Calculated properties

When TiSiN2O (Cc) (+2.4% biaxial strain in the (010) plane, other dimensions held) is calculated with r²SCAN (remark: doubtful), the ΔE vs. the undeformed cell is 14.67 meV per atom.
We ran vdW-DF-cx on 2H-tin disulfide ((0001) biaxial strain, ε = -0.5%) and found that its frequency of the lowest Γ-point optical mode (negative values denote imaginary frequencies) is 201.8 cm⁻¹.
When orthorhombic Fe2 Ni2 Pd3 Rh1 (Pmmm) is calculated with MACE-MPA-0 (machine-learned potential) (remark: without LO-TO splitting), the ω_max(Γ) is 218 cm⁻¹.
We ran GGA-PBE on rhombohedral Al1 Gd2 Mn1 O6 (R-3) (at 8 gigapascals) and found that its net spin moment is 1.80 μB/atom.